{"formula": "tsumoite (bismuth monotelluride)", "xc": "DFT (r2SCAN)", "plasmonic quality factor −ε1/ε2 at 250 nm": 1.38, "reflectance R at λ = 250 nm [%]": 60, "light transmittance τv of a layer of thickness 10 nm under daylight illumination [%]": 7, "ΔR between polarizations at 250 nm [points]": 8}